DFT results

When Ti3SiC2 (space group P63/mmc) (element: Ti) is calculated with r²SCAN, initial state alone, the average titanium 2p3/2 XPS binding energy (initial-state estimate) is 453.76 eV and the initial-state ΔE_B of Ti 2p3/2 (max − min over sites) is 0.06 eV.